DFT results

amorphous Ga-Zn oxide (Ga:Zn = 5:1), Ga atom (bonded to 4 O; 2.83 Å from the defect) at an O vacancy holding one H (charge +1; as H on metal; the missing O was bonded to 2 Ga and 1 Zn; nearest metals Ga at 1.6 Å, Zn at 2.3 Å, Ga at 2.8 Å, Ga at 2.8 Å and Ga at 3.2 Å) | HSE06 on r²SCAN geometries (remark: such values missed their lab check; a learned potential made the glass) | quadrupole coupling C_Q of ⁷¹Ga: 14.7 MHz